DFT-r2SCAN run on β-Ga2O3 (C2/m) with Mn on 4.17% of the Ga sites (1.6×10²¹ cm⁻³), periodic array of neutral dopants, site beside 6 O, at the undoped r2SCAN lattice, site symmetry m, no spin-orbit coupling (remark: not checked against measurements; another form is close in energy, and other methods may prefer it) finished: mean energy of the majority-spin Mn d level in the valence band (above the valence band edge) = -0.14 eV, bottom of the majority-spin Mn d level in the valence band (above the valence band edge) = -0.47 eV, top of the majority-spin Mn d level in the valence band (above the valence band edge) = 0.08 eV, filling of the majority-spin Mn d level in the valence band = 100 %, share on Mn of the majority-spin Mn d level in the valence band = 30 %